## 3C-SiC, Y at the Si position (Y_Si), charge -1, no free-carrier scattering, 1e20 defects/cm³
r²SCAN + T-matrix and Boltzmann transport results
remark: this method missed its lab check on dopants that give free carriers; the defect's scattering is probably a little low; may not be converged in the phonon mesh
loss of lattice thermal conductivity (LTC) at 300 K: 60 %
defect contribution to the thermal resistivity at 300 K: 3.0 m K/kW